We ran r2SCAN on Cs2Cr7S8 in C2/m and found that its density ρ is 3.38 g/cm^3, its energy above the convex hull of competing phases is 95 meV/atom and its cohesive energy per atom is 3.86 eV per atom.
We ran PBE on Ti3Sn in Cmcm and found that its density ρ is 6.04 g/cm^3, its energy above the convex hull of competing phases is -39 meV/atom, its cohesive energy per atom is 5.05 eV per atom and its density of states at the Fermi level is 0.94 per eV per atom. In the lab, Ti3Sn (P63/mmc) shows a density of 6 g/cm³.
We ran r2SCAN+D4 on WTeS in R3m and found that its density ρ is 8.85 g/cm^3 and its energy above the convex hull of competing phases is 84 meV/atom.
When LiCuS in Cmme is calculated with r2SCAN+rVV10, the density ρ is 3.40 g/cm^3, the energy above the convex hull of competing phases is 53 meV/atom and the cohesive energy per atom is 3.76 eV per atom.